Calculations on polar orthorhombic (Pca21) HfO2 (clamped to the polar phase's (011) plane at +1% biaxial strain, in its own lowest orientation) with r²SCAN+rVV10 (remark: not checked against measurements) yield a shortest axis of the pseudocubic unit cell of 5.020 Å, a second-longest pseudocubic lattice parameter of 5.052 Å and a longest pseudocubic lattice parameter of 5.283 Å.

Calculations on the reaction [C2H3O2]* + Hf(MeCp)2Me(OMe) → Me* + [C2H3O2]Hf(MeCp)2(OMe) (Hf(MeCp)2Me(OMe) = methoxo(methyl)bis(methylcyclopentadienyl)hafnium) at a full inhibitor layer of acetic acid (bound by AcOH + NH2* → C2H3O2* + NH3; 4.3 per nm²) on amorphous Si3N4 with 4.3 NH2 and 4.3 NH per nm² (1.16 nm² cell) with rev-vdW-DF2//r²SCAN+rVV10 (remark: not checked against measurements; an unconfirmed saddle; its edge-sharing tetrahedra may be unusually reactive; one patch of a glass that a learned potential made; the slab has a lower form) yield a transition-state energy relative to the separated reactants of 2.18 eV and an activation barrier relative to the adsorbed state of 2.92 eV.

With r2SCAN, we obtain for the Σ15 (5-12)[11-2] symmetric tilt grain boundary in rock-salt MgO (remark: not checked against measurements) an ideal work of separation referenced to relaxed pristine surfaces of 2.30 J/m2 and a single-crystal cleavage work parallel to the boundary planes of 4.64 J/m2.

Calculations on the gas-phase reaction AsH2(tBu) + NH3 → AsH(tBu)(NH2) + H2 with PBE0-D3(BJ) (remark: not checked against measurements) yield a reaction enthalpy ΔH_r at T = 298 K of 41.0 kJ/mol and a reaction entropy change at 298 K, 1 bar of -29 J/(mol K).